DFT results

When the elementary step Rh(CH<sub>2</sub>CHCH<sub>2</sub>)<sub>3</sub>* → Rh(CH<sub>2</sub>CHCH<sub>2</sub>)<sub>2</sub>(CH<sub>2</sub>CHCH)* + H* on CH<sub>2</sub>CHCH<sub>2</sub>-covered Rh(111) with 3.2 preadsorbed CH<sub>2</sub>CHCH<sub>2</sub> per nm² (1.57 nm² of surface per periodic cell) is calculated with r2SCAN+rVV10//rev-vdW-DF2 (remark: the same calculation in rev-vdW-DF2 missed its lab check on clean surfaces' barriers; the slab's lower magnetic state isn't used), the transition-state energy relative to the adsorbed reactant is 0.68 eV and the apparent activation energy relative to the gas-phase reactant is 0.16 eV. When the loss of one H atom from adsorbed CH<sub>3</sub>NC(CH<sub>2</sub>)NCH<sub>3</sub> to the Ru(10-11) surface, leaving CH<sub>3</sub>NC(CH<sub>2</sub>)NCH<sub>2</sub>* and H* is calculated with r2SCAN+rVV10//rev-vdW-DF2 (remark: the same calculation in rev-vdW-DF2 missed its lab check), the transition-state energy relative to the adsorbed reactant is 0.56 eV. We ran RPBE//rev-vdW-DF2 on the reaction OH* → H* + O* on Al/Ir-terminated IrAl(110) and found that its transition-state energy relative to the adsorbed reactant is 0.90 eV. When SiHCl<sub>3</sub>_ads → SiCl<sub>3</sub>_ads + H_ads on silicon-terminated tetragonal MoSi<sub>2</sub>(112) is calculated with rev-vdW-DF2 (remark: this method missed its lab check), the transition-state energy relative to the adsorbed reactant is 0.50 eV and the apparent activation energy relative to the gas-phase reactant is 0.10 eV. We ran optB88-vdW//rev-vdW-DF2 on the reaction CH3C(CH2)NCCH* → CH3C(CH)NCCH* + H* on Co/Si-terminated CoSi(100) (remark: the same calculation in rev-vdW-DF2 missed its lab check) and found that its transition-state energy relative to the adsorbed reactant is 0.78 eV. When the reaction (CH3)3CNH2* → (CH3)3CNH* + H* on Mo(110) is calculated with RPBE//rev-vdW-DF2, the transition-state energy relative to the adsorbed reactant is 0.92 eV and the apparent activation energy relative to the gas-phase reactant is 0.56 eV. We ran RPBE//rev-vdW-DF2 on the reaction Al(Me-amd)* → Al* + Me-amd* on Al-terminated θ-CuAl2(001) precovered with 8.2 N per nm² (1.46 nm² cell, Me-amd: N,N'-dimethylacetamidinate) (remark: the surface itself rearranges; the saddle has no imaginary mode on a rigid slab; the search may have missed a lower arrangement of the layer; may include a further rebuilding of the surface; the barrier may be too low, as DFT didn't follow the whole path; DFT didn't follow the whole path) and found that its transition-state energy relative to the adsorbed reactant is 1.86 eV. When the loss of one O atom from adsorbed HCO to the Cu(111) surface, leaving CH* and O* is calculated with optB88-vdW//rev-vdW-DF2 (remark: the same calculation in rev-vdW-DF2 missed its lab check), the transition-state energy relative to the adsorbed reactant is 1.54 eV.